Calculated properties

With G0W0 from r²SCAN, we obtain for ScInF₆ (R3̄) a least direct gap by G0W0 from r2SCAN of 10.52 eV and an excess of the least direct gap over the band gap by G0W0 from r2SCAN of 0.00 eV. With G0W0 from r²SCAN, we obtain for (NH₄)₃NaLiAl₇SnF₃₀ (P1) (start: r²SCAN) a least direct gap by G0W0 from r2SCAN of 10.45 eV and an excess of the least direct gap over the band gap by G0W0 from r2SCAN of 0.00 eV. Calculations on Al7O2F17 (C2/c) with G0W0 from r²SCAN yield a least direct gap by G0W0 from r2SCAN of 9.57 eV and an excess of the least direct gap over the band gap by G0W0 from r2SCAN of 0.07 eV. Calculations on NaTi2Ge2NOF18 (P1) with G0W0 from r²SCAN yield a least direct gap by G0W0 from r2SCAN of 7.70 eV and an excess of the least direct gap over the band gap by G0W0 from r2SCAN of 0.02 eV.